CoInSi [P21/m] (+1% (010) biaxial strain) was studied in PET-OMat-S (machine-learned potential), where its lowest ω_opt(Γ) (< 0 if imaginary) equals 98.73 cm⁻¹.
Na2AgBr3 [Immm] was studied in DFT (PBEsol), where its lowest ω_opt(Γ) (< 0 if imaginary) equals 36.27 cm⁻¹, its mean electronic dielectric constant ε_∞ equals 3.836 and its directionally averaged long-wavelength refractive index equals 1.959.
Within HSE06 hybrid DFT, kesterite-type Cu2ZnGeS4 (+1% (100) biaxial strain) is found to have a lowest ω_opt(Γ) (< 0 if imaginary) of 77.18 cm⁻¹.
Within r2SCAN meta-GGA, Si5C3 [R3m] (-1% uniaxial strain along [0001]) is found to have a lowest ω_opt(Γ) (< 0 if imaginary) of 106.5 cm⁻¹.
Within DFT (PBEsol), Ba3Tl2O6 [I4/mmm] is found to have a lowest ω_opt(Γ) (< 0 if imaginary) of -49.03 cm⁻¹.
MgCdGe2As4 [I-4] was studied in DFT (PBEsol), where its lowest ω_opt(Γ) (< 0 if imaginary) equals 49.99 cm⁻¹, its Tr(κ_L)/3 at room temperature equals 6.406 W/m·K, its phonon thermal conductivity perpendicular to the c-axis at room temperature equals 6.572 W/m·K, its lattice contribution to the c-axis thermal conductivity at room temperature equals 6.073 W/m·K and its mean phonon thermal conductivity κ_ph at room temperature, excluding phonon-isotope scattering equals 6.496 W/m·K.
CaMn2O8 [P-3m1] was studied in rVV10, where its lowest ω_opt(Γ) (< 0 if imaginary) equals 52.23 cm⁻¹.
Föppl-structure LiO (-1% (11-20) biaxial strain) was studied in r2SCAN meta-GGA, where its lowest ω_opt(Γ) (< 0 if imaginary) equals 139.0 cm⁻¹, its mean electronic dielectric constant ε_∞ equals 2.895 and its directionally averaged long-wavelength refractive index equals 1.701.
Co3PtGeSi3 [R3] (with the lattice vectors of Co3NiGeSi3) was studied in PET-OMat-S (machine-learned potential), where its lowest ω_opt(Γ) (< 0 if imaginary) equals 129.9 cm⁻¹.
CuGeP2 [I-42d] (-1% biaxial strain in the (001) plane) was studied in HSE06 hybrid DFT, where its lowest ω_opt(Γ) (< 0 if imaginary) equals 97.74 cm⁻¹.
Within SevenNet-l3i5 (machine-learned potential), Ba2TlVO6 [Fm-3m] is found to have a lowest ω_opt(Γ) (< 0 if imaginary) of -44.73 cm⁻¹.
Within rVV10, Sc2O2Se [P-3m1] (-3% [0001] uniaxial strain, lateral dimensions fixed) is found to have a lowest ω_opt(Γ) (< 0 if imaginary) of 158.1 cm⁻¹.